Q: What does HSE06 on r²SCAN geometries give for an O atom (bonded to 3 Ga at 1.86 to 1.94 Å) in amorphous 1:4:1 indium-gallium-zinc oxide (non-defective cell, melt-quench realization 8) (remark: such values missed their lab check; a learned potential made the glass)?
A: The C_Q (e²qQ/h) of ¹⁷O is 5.52 MHz.